Simulation summary

PBE0-D3(BJ)//ωB97X-D3(BJ) run on the gas-phase oxygen transfer Pt(CH3)2(CO)2 + N2O → PtO(CH3)2(CO)2 + N2 (remark: the same calculation in ωB97M-V missed its lab check on activation energies; a far lower saddle may exist) finished: Δ‡H at 298 K (singlet PES, referenced to separated reactants) = 240.9 kJ/mol
RPBE//rev-vdW-DF2 run on MoO2I2(ads) → MoO2I(ads) + I(ads) on Mo(110) at a CO precoverage of 10.7 nm⁻², lateral cell area: 1.12 nm² (remark: the barrier may be too high, as the path starts above the reactants' lowest state; the saddle has no imaginary mode on a rigid slab; the layer rearranges into a higher form than its reference, and a lower one may exist) finished: transition-state energy relative to the gas-phase reactant = 3.33 eV, ΔEa,app (covered − clean), with gas-phase reference states = 7.02 eV
binary-encounter-Bethe (BEB) theory on G0W0 levels//ωB97X-D3(BJ) run on gaseous Zr(vinyl)(OMe)3, name: trimethoxo(vinyl)zirconium (remark: not checked against measurements) finished: electron-impact TICS at 70 eV = 25.1 Å², electron-impact TICS at 100 eV = 24.7 Å², electron-impact TICS at 200 eV = 19.9 Å², electron-impact TICS at 500 eV = 11.9 Å², electron-impact TICS at 1000 eV = 7.24 Å²
PBEsol on HSE06 geometries run on HfZrO4 (Pc), W_Hf–O_i, polar orthorhombic phase, Hf and Zr in alternate (001) planes, charge -1, spin 1/2, about C1 symmetry, nucleus: Hf with 7 O at 2.02 to 2.35 Å, 3.66 Å from the atom with the most spin (remark: hardly checked against measurements for such a metal; the isotropic part lacks core polarization) finished: isotropic hyperfine coupling constant of ¹⁷⁷Hf = 10.0 MHz, ¹⁷⁷Hf anisotropic hyperfine parameter b (A∥ = a + 2b) = 0.55 MHz
r2SCAN + transition-state theory with a kT/h prefactor run on a Si dangling bond (backed by three Si) near the interface of HfSiO4 on Si(001), 0.6 Å into the Si from interface 1, the upper (001) face of Si against HfSiO4, total charge +1, reaction: Si-H + H in a bond of the channel → bare Si + H2 (remark: one path at one site in one model; the H2 is bound to the site; the same calculation in HSE06 missed its lab check) finished: zero-point-corrected log10 of the reverse reaction rate in s⁻¹ at 125 °C = 7.9, zero-point-corrected log10 of the reverse reaction rate in s⁻¹ at 400 °C = 10.2
one-shot HSE06 on r2SCAN+rVV10 orbitals and geometries run on M-phase (P21/c) ZrO2 (111) film with 6 layers of metal ions and vacuum on both sides, clean film with 1 Sr on the Zr sublattice and 1 O vacancy per cell (A = 49 Å²), Sr in the cation layer nearest the vacuum (remark: the same calculation in r2SCAN+rVV10 missed its lab check) finished: Sr dopant segregation energy from the center of the film (negative favors segregation) = -2.005 eV per Sr
RPBE at r2SCAN's lattice run on monoclinic HfO2, Lu_Hf–S_O, charge state +3, 3-fold coordinated O site, C1 symmetry finished: mean separation of the defect's sulfur atom from 2 neighbouring oxygen atoms = 1.605 Å
GGA-PBEsol run on single Ru adatom at a B step of stepped Ru(0001) (triangular microfacet, every third step-edge site being Ni) (remark: the same calculation in r2SCAN+rVV10 missed its lab check on barriers; functionals disagree on its spin; the added element's arrangement is assumed) finished: descent saddle-point energy for the hop mechanism, relative to the upper-edge adsorption site = 0.678 eV, step-edge (Ehrlich–Schwoebel) barrier for interlayer hopping, descent saddle minus terrace saddle = 0.231 eV
PBEsol on r2SCAN geometries run on Ta2C (P-3m1), Bi diffusion via vacancies, at a Ta lattice site with a paired Ta vacancy, rich limits bounded by the pure elements or by spontaneously forming vacancies, no competing compounds included (remark: the same calculation in r2SCAN missed its lab check; diffusion in real samples may be far faster) finished: activation energy for diffusion including vacancy formation in the tantalum-rich limit = 8.58 eV, activation energy for diffusion including vacancy formation in the carbon-rich limit = 7.58 eV
r²SCAN run on Ga2O3 (amorphous), O atom (bonded to 3 Ga; 2.71 Å from the defect) at interstitial H (charge +1; as a hydroxyl; nearest metals Ga at 2.4 Å, Ga at 2.4 Å, Ga at 2.8 Å, Ga at 3.0 Å and Ga at 3.3 Å) (remark: not checked against measurements; a learned potential made the glass; without the cell's charged background, about 0.2 eV higher per unit of positive charge; with the core hole its sign may differ) finished: O 1s XPS binding energy shift (initial-state approximation) referenced to the mean of all O sites in the defect-free film = -0.17 eV, initial-state O 1s core-level binding energy shift relative to the same atom in the defect-free structure = 0.10 eV
BEEF-vdW on rescaled rev-vdW-DF2 geometries run on outward diffusion of O at the N-terminated ε-TaN(10-11) surface, the most weakly bound atom of an adsorbed layer of 9.5 O atoms/nm² (8 per cell), with the others left on the surface, from its most stable site 2.15 to 4.3 Å deep to that up to 2.15 Å deep (remark: not checked against measurements; the layer reconstructs the surface, and other reconstructions may be lower; a whole plane shifted sideways, so it may depend on the slab's size; metastable, as a structure with a displaced host atom lies lower; the saddle leads to a state with a displaced host atom; not the effective barrier, as the route passes a lower minimum that would trap the atom) finished: saddle-point energy relative to the initial site, ZPE not included = 0.83 eV
optB88-vdW//rev-vdW-DF2 run on decomposition of adsorbed CH3CCCHCCHCH to adsorbed CHCHCCHC and adsorbed CH3C on Co/Si-terminated CoSi2(110) (remark: the same calculation in rev-vdW-DF2 missed its lab check) finished: reaction barrier measured from the adsorbed reactant = 1.09 eV
optB88-vdW//rev-vdW-DF2 run on Si2H6 adsorbed on Ni-terminated δ-Ni2Si(100) (axes b < a < c) precovered with 2.9 CH2CHCH2 per nm², 1.05 nm² cell (remark: the same calculation in rev-vdW-DF2 missed its lab check on clean surfaces; the layer rearranges into a higher form than its reference, and a lower one may exist; it may split as it lands) finished: ΔE_ads (negative for stable adsorption) = -1.56 eV, weakening of adsorption relative to the clean surface (positive if weaker) = 1.15 eV
r2SCAN+rVV10 run on initially bare GaN(10-10), after adsorbing 2.0 HBr per nm², reaction HBr(g) → HBr(surface, split or whole), 0.99 nm² cell (remark: not checked against measurements) finished: ΔEr averaged over coverage from 0 to this value = -3.47 eV, average ΔE of reaction over the coverage range from 1.0 per nm² to the present coverage = -3.66 eV
r2SCAN+rVV10 run on Ge(100)-(2×1), with one OH and one H on each dimer, and every OH on the same side of the row, band of the twist of CH2 bonded to C and N (mixed with the rock of CH3 bonded to C; the lower in wavenumber of 2 such; 2 modes per cell) at the reacting site after the step O-H* + Hf(NEtMe)4 → O-Hf(NEtMe)3* + HNEtMe, 1.3 nm² cell (remark: not checked against measurements; the product may have lower forms) finished: infrared band strength per cell for out-of-plane polarisation = 0.8 km/mol
harmonic transition-state theory on optB88-vdW//rev-vdW-DF2 run on surface reaction Si2H6(a) → SiH3SiH2(a) + H(a) on the Si termination of TaSi2(10-12) in the presence of 11.8 preadsorbed Si atoms per nm², lateral cell area: 1.53 nm² (remark: the same calculation in rev-vdW-DF2 missed its lab check on clean surfaces' barriers) finished: log10 k_fwd (s⁻¹) at 200 °C = 4.8, log10 k_fwd (s⁻¹) at 300 °C = 6.0, log10 k_fwd (s⁻¹) at 400 °C = 6.9, lg(k_rev/s⁻¹) at 300 °C, site-normalised, unit coverages = -3.5, log₁₀ of the surface reaction probability per collision from the gas phase at 300 °C = -4.7
LAK on r2SCAN geometries run on non-crystalline In–Ga–Zn oxide with [In]:[Ga]:[Zn] = 10:1:1, Zn atom (bonded to 4 O; 3.96 Å from the defect) at interstitial H (charge -1; as H on metal; nearest metals In at 1.8 Å, Zn at 2.2 Å, In at 2.8 Å, In at 3.2 Å and In at 3.2 Å) (remark: such values missed their lab check; a learned potential made the glass; usually not the lowest form at this charge; includes a lasting rearrangement of the glass) finished: ⁶⁷Zn quadrupole coupling C_Q (eQV_zz/h) = 15.0 MHz
LDA + Kubo-Greenwood on PBEsol geometries run on Ni48Al12N40 in the amorphous state, melt-quench structure, FM start, frozen ions, spin-up and spin-down conductivities added (remark: the same calculation in PBEsol missed its lab check on glasses; spin mixing could raise it; the true value may be far higher, owing to localization; some light atoms bonded to each other; partly a metal with trapped N2 molecules; its elements have begun to separate, so it may depend on the cell's size; not fully relaxed; a learned potential made the glass) finished: residual electrical resistivity ρ_res = 317 micro-ohm cm
HSE run on 3C-SiC (F-43m), point defect Be_Si, 3C polytype, charge 0, spin 1, about C2v symmetry, nucleus: C with 1 Be at 1.79 Å and 3 Si at 1.86 to 1.87 Å, 3.16 Å from the atom with the most spin, mean of 2 alike finished: smallest-magnitude principal component of the carbon-13 HFC tensor = 4.38 MHz, ¹³C hyperfine principal value A2 (intermediate in magnitude) = 7.48 MHz, principal ¹³C hyperfine coupling constant of largest magnitude = 21.5 MHz, core polarisation term of the ¹³C isotropic HFCC = -7.48 MHz
TASK run on an N vacancy near the interface of SiO2 on GaN(1-100), 1.7 Å into the GaN from interface 1, at a site bonded to 4 Ga (remark: one site in one model; the defect moves or rebonds away from this site; includes a wider rearrangement of the stack; its rebonding leaves an atom further out short of a bond; the same calculation in HSE06 missed its lab check) finished: effective Hubbard correlation energy U of the defect at charge +2 = 0.38 eV
r²SCAN run on a-InGaO (In:Ga = 1:1), 11 non-hydroxyl O atoms (those within 4 Å of the defect) at interstitial H (charge -1; as a hydroxyl; nearest metals In at 2.4 Å, Ga at 2.4 Å, Ga at 2.5 Å, Ga at 2.8 Å and Ga at 3.1 Å) (remark: not checked against measurements; a learned potential made the glass; it may ionize in a larger cell; metals trap two of the electrons, and in HSE06 such forms are almost never as stable as charge +1; without the cell's charged background, about 0.2 eV higher per unit of positive charge) finished: average initial-state O 1s core-level binding energy shift relative to the same atoms in the defect-free structure = -0.13 eV
RPBE on r2SCAN geometries run on Ta-site Y in amorphous Cu50Ta50, averaged over the different sites (remark: not checked against measurements; a learned potential made the glass; only 2 sites gave a value) finished: site-substitution energy against elemental bulk Y and Ta = 0.84 eV
r2SCAN+rVV10 run on clean Rh(111), reaction SiCl4 → SiCl3* + Cl* (dissociative adsorption), lateral cell area of 0.99 nm² (remark: r2SCAN+rVV10's magnetism here may be an artefact) finished: change in activation energy on including ZPE, with the adsorbed state as the initial state = -0.01 eV, zero-point energy correction to the transition-state energy relative to the separated reactants = -0.01 eV, zero-point energy correction to the adsorption energy before reaction = 0.01 eV, zero-point correction to ΔE_rxn, from the separated reactants to the product = -0.01 eV
LC-ωPBE-D3(BJ)/SMD//B3LYP-D4 run on wet-etch step in which aqueous HF2⁻ breaks the Si-O bond of the SiGe cluster model Si(GeH3)3-OH, 3 additional explicit water molecules, 1 M etchant, associative mechanism (remark: this method missed its lab check) finished: Gibbs free energy barrier at 25 °C (largest rise from the reactants or any preceding minimum) = 52.4 kJ/mol, log10 of the Eyring rate constant per bond (s⁻¹) at 25 °C and 1 M etchant = 3.6
PBEsol on HSE06 geometries run on cubic GaAs, Ga_As–O_As, charge 0, spin 1/2, about C1 symmetry, nucleus: Ga with 4 Ga at 2.37 to 2.50 Å, part of the defect and with the most spin finished: spin-up minus spin-down electron count in the atom's Voronoi cell = 0.197 electrons
r²SCAN run on sinoite (Si2N2O), C_N–P_Si, minimum-energy configuration at every charge state (remark: the pair may not be bound; not checked against measurements) finished: relaxation volume at charge -2, Fermi level at the top of the valence band = 16.5 Å^3, relaxation volume in charge state -2 with the Fermi level at the conduction band minimum = -4.8 Å^3, dΔE_f/dε for (001) in-plane biaxial strain (positive in tension), q = -2, εF = 0 at the VBM = -275 meV/%, formation energy strain slope, uniaxial tension ∥ [100], q = -2, EF − E_VBM = 0 = -76 meV/%
ωB97M-V/SMD//B3LYP-D4 run on H3PO4-assisted aqueous Si–N bond hydrolysis at Si(NH2)2-NH in the cyclic silicon nitride cluster model Si(NH2)2NH(SiH2NH)3, 3 additional explicit water molecules, 1 M etchant, associative mechanism (remark: this method missed its lab check) finished: electronic energy of the sixth intermediate relative to the separated reactants (adduct) = -123.7 kJ/mol, electronic energy of the seventh transition state relative to the separated reactants (H transfer) = -96.8 kJ/mol, electronic energy of the seventh intermediate relative to the separated reactants (adduct) = -116.5 kJ/mol, electronic energy of the eighth transition state relative to the separated reactants (Si-N breaks) = -90.9 kJ/mol, electronic energy of the product complex relative to the isolated reactants = -170.8 kJ/mol
optB86b-vdW on r2SCAN geometries run on Ti2N (P42/mnm), In migration by the vacancy mechanism, on Ti's site, paired with a vacancy of Ti (remark: not checked against measurements; activation energies built on it missed their lab check) finished: diffusion barrier along [001] = 2.33 eV, upper bound on the migration barrier for three-dimensional diffusion = 2.95 eV, highest saddle-point energy for solute jumps, relative to the most stable solute–vacancy pair = 0.65 eV
rev-vdW-DF2 run on AlH(CH3)2/Al-terminated Al3Ti(110) with an Cl precoverage of 10.0 nm⁻², lateral cell area: 1.4 nm² (remark: this method missed its lab check on clean surfaces; the surface itself rearranges; an adsorbed state may be short-lived; the layer has a lower arrangement that the search missed; may include a further rebuilding of the surface; it binds differently on the clean surface) finished: weakening of adsorption relative to the clean surface (positive if weaker) = 0.11 eV
ωB97M-V/C-PCM//B3LYP-D4 run on wet-etch step in which aqueous HF2⁻ breaks the Sc-N bond of the ScN cluster model ScF2(H2O)-NHSc(OH)2(H2O), 3 additional explicit water molecules, 1 M etchant, pathway in which the metal first binds the incoming group (remark: this method missed its lab check; the change with temperature is unreliable; the metal has fewer neighbors than in many solids, so may react far more easily than its film; the metal may hold too few waters; ωB97M-V's barriers on metals are below measured ones; forms with a further bridge, which can be much lower, were left out) finished: log10 of the Eyring rate constant per bond (s⁻¹) at 80 °C and 1 M etchant = 5.3
r²SCAN run on Zr migration along the Σ9 (221)[1-10] symmetrical tilt grain boundary in fcc Cu (remark: this method missed its lab check) finished: diffusion barrier of the Zr_CuV_Cu pair along [1-10] = 0.92 eV, diffusion barrier of the Zr interstitial or interstitialcy along [11-4] = 1.15 eV
HSE run on substitutional P at a Si dangling-bond site with two C and one N back bonds near the nitrided SiO2/4H-SiC(11-20) interface, 0.7 Å into the 4H-SiC from interface 2 (remark: one site in one model) finished: total spin magnetisation in charge state +2 = 0.00 Bohr magnetons, d_min of the P atom (bond to N, q = +2) = 1.622 Å, IAO charge of the P atom, charge state +2 = 1.40 e